First-principles data

According to HSE06, C on O's site in MgO (space group Fm-3m) has a C displacement from the ideal lattice site, charge state +6 of 1.77 Å.